Simulation summary

* RuRhAl12 (Amm2), neutral B interstitial, 28-atom cell: HISS DOS near E$_{F}$ (about ±0.4 eV) 0.241 states/eV per atom
* Al3 Mn1 (No. 136): MACE-MPA-0 (machine-learned potential) polycrystalline shear modulus in the Voigt-Reuss-Hill approximation 57.33 GPa, Hill-averaged Young's modulus 142.5 GPa, second-order elastic constant C$_{11}$ 152.0 GPa, second-order elastic constant C$_{12}$ 56.19 GPa, second-order elastic constant C$_{13}$ 72.04 GPa, second-order elastic constant C$_{33}$ 126.5 GPa